Calculated properties

rhombohedral CoAg (space group R-3m), Cd_Ag center, 1 in 16
functional: r2SCAN meta-GGA
remark: doubtful: it includes the strain energy of another functional's geometry
energy of substitution: -0.30 eV

hcp yttrium(11-20) slab, 5.4 Å film
functional: DFT (PBEsol)
surface formation energy: 1.12 J m-2

layered hexagonal AlN (space group P63/mmc), (0001) surface, 12.6 Å film
functional: DFT (PBEsol)
E_vac − E_VBM: 5.33 eV
expt.: AlN (P63mc): ionisation energy 9.5 eV (air-exposed epitaxial film, unchanged after sputter and anneal, synchrotron ARUPS)

tetradymite-type Sb2SeTe2, ultrathin sheet, 2 layers
functional: r2SCAN+D3(BJ)
electron affinity χ: 4.25 eV

rhombohedral ordered Ta0.5Nb0.5C (space group R-3m), Vac_Nb^{0} center, 28-atom cell
functional: DFT-LDA
DOS near E_F (about ±0.4 eV): 0.281 states/eV per atom

monoclinic ordered SnS0.5Se1.5 (space group Pc), ultrathin sheet, 1 layer
functional: HSE06@PBE
remark: doubtful
E_vac − E_VBM: 6.54 eV

monoclinic ordered AlSe0.875S0.125 (space group Pm), I_Se center (site 5 of 7), 1 in 14
functional: rev-vdW-DF2
energy of substitution: 1.28 eV

monoclinic ScInGaAlN4 (space group P2/m), Sc_In^{0} center, 32-atom cell, from the pure elements
functional: DFT-LDA
remark: doubtful: it includes the strain energy of another functional's geometry
energy of formation: -4.68 eV

cubic PtAg3(111) slab (space group Pm-3m), 9.3 Å film
functional: DFT (PBEsol)
DOS near E_F (about ±0.2 eV): 0.281 states/eV per atom

monoclinic CoFe(010) slab (space group P21/m), 10.0 Å film
functional: DFT (PBE)
vacuum work function: 4.83 eV

orthorhombic dirubidium trisulfide(100) slab (space group Cmc21), 3.7 Å film
functional: HSE06@PBE
electron affinity χ: 2.59 eV

trigonal Al2AsBi(11-20) slab (space group P3m1), 8.5 Å film
functional: HSE06 hybrid DFT
electron affinity χ: 3.52 eV

rhombohedral Ti8C5 (space group R-3m)
functional: vdW-DF2
DOS near E_F (about ±0.4 eV): 0.529 states/eV per atom

hexagonal PtPb(10-10) slab, 15.2 Å film
functional: DFT-LDA
calculated band gap: 0.00 eV

hcp nickel(11-20) slab (space group P63/mmc), 6.2 Å film
functional: DFT (PBE)
magnetization M: 0.68 μ_B/atom

trigonal TiMoSeTe3 (space group P3m1), Mo_Ti^{0} center, 24-atom cell
functional: rev-vdW-DF2
average displacement of first-nearest-neighbor atoms away from the defect site: -0.009 Å
maximum host-atom displacement Δr_max: 0.026 Å

orthorhombic Sr3CaZn2N4 (space group Amm2)
functional: DFT (PBEsol)
D_calc: 4.528 g/cm3
average nearest-neighbor distance: 2.084 Å
lattice parameter a: 5.328 Å
unit-cell parameter b: 5.335 Å
cell parameter along the c axis: 12.64 Å
average distance from Ca to its 5 nearest neighbors: 2.616 Å

PtGe2 (space group Pnnm), (100) surface, 5.8 Å film
functional: DFT (PBE)
DOS near E_F (about ±0.2 eV): 0.627 states/eV per atom

tetragonal lanthanum carbide(001) slab (space group I4/mmm), 13.1 Å film
functional: DFT-LDA
vacuum work function: 4.38 eV

cubic MoRu(110) slab (space group Pm-3m), 6.6 Å film
functional: DFT (PBE)
average nearest-neighbor distance: 2.623 Å
slab thickness between the outermost nuclei: 4.433 Å
minimum interatomic distance: 2.548 Å

trigonal Y3Si2I(11-20) slab (space group P-3m1), 8.3 Å film
functional: DFT (PBE)
remark: doubtful: it includes the strain energy of another functional's geometry
surface formation energy: 1.14 J m-2

Li2VAlO4 (space group Pmmn), (100) surface, 10.1 Å film
functional: HSE06+D3(BJ)
maximum local spin moment: 1.473 μ_B

orthorhombic titanium(IV) oxide(001) slab (space group Pnma), 9.1 Å film
functional: DFT (PBE)
surface formation energy: 0.73 J m-2
expt.: TiO2 (rutile, P42/mnm): mean surface energy 2.2 J/m² (surface enthalpy)

CdZn3S3O (space group Amm2)
functional: DFT (PBEsol)
volume per atom: 19.2 Å3/atom